Simulation summary

* Zr5CoPb3 (space group P63/mcm, No. 193): DFT-HSE06 near-Fermi-level density of states (DOS, window half-width ≈ 0.4 eV) 0.683 states/eV per atom
* Ag4Ga4Se7S (space group P1, No. 1): LAK (remark: doubtful: it includes the strain energy of another functional's geometry) heat of formation -0.6 eV per atom